r2SCAN meta-GGA gives Ga₂Co₃Mn (No. 129) an E_form of -0.2 eV atom⁻¹.
HSE06 hybrid DFT gives Al₈Mg₈O₇N₈S (No. 1) an E_form of -2.0 eV atom⁻¹.
r2SCAN meta-GGA gives LiMg2 (I4/mmm) an E_form of -0.1 eV atom⁻¹.
r2SCAN meta-GGA predicts that Pt₂ScB (No. 180) has an E_form of -1.0 eV atom⁻¹.
r2SCAN+rVV10 predicts that BiIn3S4 (Cc) has an E_form of -0.5 eV atom⁻¹.
r2SCAN meta-GGA predicts that Sn₂Cd₂Sb₃As (No. 5) has an E_form of -0.1 eV atom⁻¹.
HSE06 hybrid DFT predicts that Al₂Ca₃O₆ (No. 166) has an E_form of -3.0 eV atom⁻¹. Experiment gives Al2Ca3O6 (Pa-3) a formation enthalpy of -3561 kJ/mol, or -3.355 eV/atom (298 K).
r2SCAN meta-GGA gives Cu₅Pt₂Mn (No. 55) an E_form of -0.3 eV atom⁻¹.
r2SCAN+rVV10 predicts that In₇SbSe₂₀ (No. 8) has an E_form of -0.4 eV atom⁻¹.
r2SCAN+rVV10 predicts that GaAg₄ (No. 87) has an E_form of 0.0 eV atom⁻¹.
r2SCAN meta-GGA predicts that Sc₂O₅S (No. 14) has an E_form of -2.9 eV atom⁻¹.
r2SCAN+rVV10 predicts that pyrochlore Mn₂Ho₂O₇ has an E_form of -3.0 eV atom⁻¹.
r2SCAN+rVV10 predicts that Zn₂SeS (No. 156) has an E_form of -0.9 eV atom⁻¹.
r2SCAN meta-GGA gives OsSi₁₇N₂₄ (No. 6) (nonmagnetic calculation) an E_form of -1.1 eV atom⁻¹.
HSE06 hybrid DFT gives ZnO2 (Pa-3) an E_form of -0.8 eV atom⁻¹. Experimentally, ZnO2 (Pa-3) has a formation enthalpy of -300 kJ/mol.
r2SCAN+rVV10 gives SnGaAgSe₄ (No. 82) an E_form of -0.5 eV atom⁻¹.